Computed values

When Sr2HfTiO6 in P4/mmm (+1% uniaxial strain along [100], other dimensions held) is calculated with PBE+U (remark: doubtful), the hole effective mass m_h* harmonically averaged over directions is 1.243 mₑ. We ran r2SCAN meta-GGA on Al2 Ga1 O6 Sc1 in #146 (+3.38% shear strain between [1-100] and [0001]) (remark: doubtful) and found that its hole effective mass m_h* harmonically averaged over directions is 3.876 mₑ. When B4 N3 P1 in #187 is calculated with rev-vdW-DF2 (remark: doubtful: the gap is so narrow that the bands may be inverted), the hole effective mass m_h* harmonically averaged over directions is 0.048 mₑ. We ran r2SCAN meta-GGA on GaMgInO4 in R3m (remark: doubtful) and found that its hole effective mass m_h* harmonically averaged over directions is 2.859 mₑ. We ran r2SCAN meta-GGA on Br1 F1 Rb2 in #127 (+0.5% uniaxial strain along [100]) (remark: doubtful) and found that its hole effective mass m_h* harmonically averaged over directions is 1.088 mₑ. We ran DFT (PBEsol) on geikielite (MgTiO3) in R-3 (remark: doubtful) and found that its hole effective mass m_h* harmonically averaged over directions is 2.221 mₑ. When germanium difluoride (GeF2) in #62 (-0.75% biaxial strain in the (001) plane) is calculated with revPBE+D3(BJ) (remark: doubtful), the hole effective mass m_h* harmonically averaged over directions is 6.121 mₑ. We ran r2SCAN meta-GGA on Mg3 O5 Zn2 in #166 (-4.5% biaxial strain in the (0001) plane, other dimensions held) and found that its hole effective mass m_h* harmonically averaged over directions is 1.182 mₑ.